Formula; Space group; Method; Result
TiNbAlC; #187; MACE-MPA-0 (machine-learned potential); "arithmetic mean of the Voigt and Reuss shear moduli 91.51 GPa; E_VRH 228.3 GPa; elastic tensor component C11 281.7 GPa; elastic tensor component C12 115.0 GPa; elastic tensor component C13 77.68 GPa; elastic tensor component C33 258.2 GPa"
Sc5AlN6; C2/m; PET-OMAD-S+D3(BJ) (machine-learned potential); "arithmetic mean of the Voigt and Reuss shear moduli 169.1 GPa; E_VRH 403.6 GPa; VRH Poisson's ratio 0.194"
AlInN2; #115; MACE-MPA-0 (machine-learned potential); "arithmetic mean of the Voigt and Reuss shear moduli 73.46 GPa; E_VRH 190.5 GPa; E_mix (ref. InN and AlN, both F-43m) 46.10 meV/atom; VRH Poisson's ratio 0.297; longitudinal sound speed in the polycrystalline material 6.830 km s⁻¹; transverse elastic wave velocity in the polycrystal 3.671 km s⁻¹"
NaYBi; #139; MACE-MPA-0 (machine-learned potential); "arithmetic mean of the Voigt and Reuss shear moduli 23.31 GPa; E_VRH 57.36 GPa; elastic tensor component C11 67.62 GPa; elastic tensor component C12 32.22 GPa; elastic tensor component C13 10.53 GPa; elastic tensor component C33 77.82 GPa"